Simulation summary

MgSeS (Cm); r2SCAN meta-GGA; highest zone-centre vibration of the computed cell: 404.4 cm⁻¹; energy of mixing from MgSe2 and MgS2 in the R-3m structure: 19.26 meV/atom
Ra3Sr3SO5 (Cm); GGA-PBEsol; highest zone-centre vibration of the computed cell: 378.1 cm⁻¹; energy of mixing from RaSrS2 and RaSrO2 in the R-3m structure: 48.37 meV/atom